rev-vdW-DF2 gives the decomposition of surface-bound CCHCCHCHCHCO to surface-bound CCHCHCHCCHC and oxygen adatom on Rh(111) a C-O distance in the transition state (breaking bond) of 1.91 Å, a magnitude of the transition state's imaginary frequency (rigid slab) of 468 cm-1, a net Bader charge on the adsorbate in the transition state of -1.25 e and a zero-point correction to the forward barrier of -0.07 eV.

rev-vdW-DF2 gives the reaction CH3OH* → CH3* + OH* on Mo(321) a C-O distance in the transition state (breaking bond) of 2.04 Å, a magnitude of the transition state's imaginary frequency (rigid slab) of 444 cm-1, a net Bader charge on the adsorbate in the transition state of -0.35 e and a zero-point correction to the forward barrier of -0.14 eV.